v2-sregTM predicts that rhombohedral In7AsSb6 (R3m) has a density of states within about 0.4 eV of the Fermi level of 0.066 states/eV per atom. HSE06 predicts that tetragonal Mg4PtCu (I422) has a density of states within about 0.4 eV of the Fermi level of 0.348 states/eV per atom. HSEsol gives a neutral Y_i center in rhombohedral SrY2Al9 (R-3m) (48-atom simulation cell) a density of states within about 0.4 eV of the Fermi level of 0.391 states/eV per atom. HSE06 gives La2SbTe3 (P4/nmm) (remark: doubtful) a density of states within about 0.4 eV of the Fermi level of 0.168 states/eV per atom. SCAN+rVV10 predicts that ScRhPtZn (F-43m) (remark: doubtful) has a density of states within about 0.4 eV of the Fermi level of 0.345 states/eV per atom. PBEsol predicts that Pb substituting for Ge (site 2 of 2) in Ge2Si5C5Sn2 (R3m) (1 in 6) (remark: doubtful: it relaxed to a cell whose proportions differ from the given one's by over 8%) has a density of states within about 0.4 eV of the Fermi level of 0.177 states/eV per atom. BLYP predicts that Cd substituting for Cu (site 2 of 3) in Cu2O3 (Cmmm) (1 in 12) has a density of states within about 0.4 eV of the Fermi level of 0.651 states/eV per atom, a spin polarisation near the Fermi level of -0.95 %, a net spin moment of the cell of 0.404 μB and a largest spin moment on one atom of 0.023 μB. PBEsol gives a N_O center in tetragonal LaNbPO (P4/nmm) (1/8 substitution) a density of states within about 0.4 eV of the Fermi level of 0.401 states/eV per atom. PBEsol predicts that trigonal Ti2Ru3Ga (P-3m1) has a density of states within about 0.4 eV of the Fermi level of 0.569 states/eV per atom. BLYP predicts that a Ge_Ga center in tetragonal Pt2AgGa (P4/mmm) (1/8 substitution) has a density of states within about 0.4 eV of the Fermi level of 0.261 states/eV per atom. HSE06 predicts that rhombohedral Au3InSnBi (R3) has a density of states within about 0.4 eV of the Fermi level of 0.365 states/eV per atom. r²SCAN+rVV10 predicts that an Ag_Ru center in cubic Ta3Ru (Fm-3m) (1/8 substitution) has a density of states within about 0.4 eV of the Fermi level of 0.629 states/eV per atom.